Computed values

Within MACE-MPA-0 (machine-learned potential), CoCuSn3 [P6_3mc] is found to have a VRH shear modulus G of 31.68 GPa, a polycrystalline Young's modulus (Hill) of 83.86 GPa, a highest Γ-point phonon frequency of the simulation cell of 191.3 cm-1, an energy relative to the composition-weighted average of Cu2Sn3 and Co2Sn3 in their P63/mmc forms of -17.53 meV per atom, a ν (Hill average) of 0.324 and a polycrystalline longitudinal sound velocity of 3.896 km s⁻¹. Within r2SCAN+rVV10, RuNi5 [Pmmn] (remark: doubtful: it includes the strain energy of another functional's geometry) is found to have a ΔE_f of 0.07 eV per atom. Ca4H3F5 [P-43m] was studied in r2SCAN0, where its calculated band gap equals 7.38 eV. A two-dimensional (2D) nanosheet of tungsten(IV) telluride (WTe2) [P-6m2] (1 monolayer) was studied in HSE06, where its IP equals 4.99 eV.